According to HSE06 on r²SCAN geometries, the γ-line for a rigid shift of 1/3[2-1-10] on the (0001) plane of GaN (P6_3mc) (shuffle set) (remark: not checked against measurements) has an unstable stacking fault energy γ_usf with relaxation only normal to the slip plane of 2624 mJ/m².
At the PBEsol on r²SCAN geometries level, [001](010) slip in GeO2 (P4_2/mnm) (interplanar spacing 0.49 Å at the slip plane) (remark: not checked against measurements; the crystal came apart on this path, so it's no barrier to slip) shows an unstable stacking fault energy γ_usf with in-plane relaxation also allowed of 2071 mJ/m².
At the RPBE on r²SCAN geometries level, the γ-line for a rigid shift of 1/2[1-10] on the (111) plane of AlTi (P4/mmm) (stretched by 3% perpendicular to the plane, with the work term for that constant stress included) (remark: not checked against measurements) shows an unstable stacking fault energy γ_usf with in-plane relaxation also allowed of 443 mJ/m².
According to LDA on r²SCAN geometries, the γ-line for a rigid shift of 1/3[-1-123] on the (11-22) plane of Cd (P6_3/mmc) (remark: not checked against measurements) has an unstable stacking fault energy γ_usf with relaxation only normal to the slip plane of 510 mJ/m².
At the DFT (r2SCAN) level, the γ-line for a rigid shift of 1/6[11-2] on the (111) plane of Rh (Fm-3m) (biaxially compressed by 2% in the plane) (remark: not checked against measurements) shows an unstable stacking fault energy γ_usf with relaxation only normal to the slip plane of 492 mJ/m², a fractional slip displacement at the energy maximum, relaxed only along the plane normal of 0.57, a theoretical shear strength from the maximum slope of the γ-surface slip path, with relaxation only perpendicular to the slip plane of 9.26 GPa and a generalized stacking fault energy (GSFE) at the end of the slip path, relaxed only normal to the fault plane of 261 mJ/m².
According to PBEsol on r²SCAN geometries, [010](101) slip in PtGe (Pnma) (cut between planes with d = 1.60 Å, axes chosen so that c > a > b) (remark: not checked against measurements) has an unstable stacking fault energy γ_usf with in-plane relaxation also allowed of 593 mJ/m².
According to DFT (r2SCAN), the γ-line for a rigid shift of 1/6[11-2] on the (111) plane of Ge (Fd-3m) (glide set, p = 2×10²⁰ cm⁻³) (remark: not checked against measurements) has an unstable stacking fault energy γ_usf with relaxation only normal to the slip plane of 1622 mJ/m², a fractional slip displacement at the energy maximum, relaxed only along the plane normal of 0.5, a theoretical shear strength from the maximum slope of the γ-surface slip path, with relaxation only perpendicular to the slip plane of 22.44 GPa and a generalized stacking fault energy (GSFE) at the end of the slip path, relaxed only normal to the fault plane of 75.2 mJ/m².
According to PBEsol on r²SCAN geometries, the γ-line for a rigid shift of 1/3[1-100] on the (0001) plane of CdS (P6_3mc) (glide-set plane, stretched 3% along the slip-plane normal, with the work term of that constant normal stress included in the energy) (remark: not checked against measurements) has an unstable stacking fault energy γ_usf with relaxation only normal to the slip plane of 553 mJ/m² and a generalized stacking fault energy (GSFE) at the end of the slip path, relaxed only normal to the fault plane of 9.6 mJ/m².
According to LDA on r²SCAN geometries, the γ-line for a rigid shift of 1/3[-12-10] on the (10-10) plane of Ru (P6_3/mmc) (2% biaxial tensile strain in the plane) (remark: not checked against measurements) has an unstable stacking fault energy γ_usf with relaxation only normal to the slip plane of 1413 mJ/m².
At the PBEsol on r²SCAN geometries level, the γ-line for a rigid shift of 1/2[1-10] on the (111) plane of Pd (Fm-3m) (remark: not checked against measurements) shows an unstable stacking fault energy γ_usf with in-plane relaxation also allowed of 253 mJ/m².
At the DFT (r2SCAN) level, [001](110) slip in AlNi (Pm-3m) (εzz = −3% (z ∥ plane normal), enthalpy at the corresponding fixed σzz) (remark: not checked against measurements) shows an unstable stacking fault energy γ_usf with relaxation only normal to the slip plane of 1821 mJ/m², a fractional slip displacement at the energy maximum, relaxed only along the plane normal of 0.5 and a theoretical shear strength from the maximum slope of the γ-surface slip path, with relaxation only perpendicular to the slip plane of 20.65 GPa.
According to DFT (r2SCAN), the γ-line for a rigid shift of 1/2[1-10] on the (111) plane of NiSi2 (Fm-3m) (slip between atomic layers 1.52 Å apart, 2% in-plane biaxial compression) (remark: not checked against measurements; the true top may lie between two points) has an unstable stacking fault energy γ_usf with in-plane relaxation also allowed of 690 mJ/m² and a fractional slip displacement at the energy maximum, with lateral as well as normal relaxation of 0.24.
According to PBEsol on r²SCAN geometries, the γ-line for a rigid shift of 1/2[1-10] on the (110) plane of PbS (Fm-3m) (remark: not checked against measurements; the crystal is soft or unstable, so it depends on the cell's height) has an unstable stacking fault energy γ_usf with relaxation only normal to the slip plane of 430 mJ/m².
According to DFT (r2SCAN), the γ-line for a rigid shift of 1/6[11-2] on the (111) plane of AlSb (F-43m) (glide set, 2% biaxial tensile strain in the slip plane) (remark: not checked against measurements) has an unstable stacking fault energy γ_usf with relaxation only normal to the slip plane of 1045 mJ/m², a fractional slip displacement at the energy maximum, relaxed only along the plane normal of 0.5, a theoretical shear strength from the maximum slope of the γ-surface slip path, with relaxation only perpendicular to the slip plane of 13.38 GPa and a generalized stacking fault energy (GSFE) at the end of the slip path, relaxed only normal to the fault plane of 39.9 mJ/m².
At the RPBE on r²SCAN geometries level, the γ-line for a rigid shift of 1/2[1-11] on the (110) plane of AlRu (Pm-3m) (biaxially compressed by 2% in the plane) (remark: not checked against measurements) shows an unstable stacking fault energy γ_usf with in-plane relaxation also allowed of 884 mJ/m².
According to LDA on r²SCAN geometries, the γ-line for a rigid shift of 1/2[1-10] on the (111) plane of CdTe (F-43m) (cut through the narrowly spaced double layer, i.e. the glide set) (remark: not checked against measurements) has an unstable stacking fault energy γ_usf with in-plane relaxation also allowed of 600 mJ/m².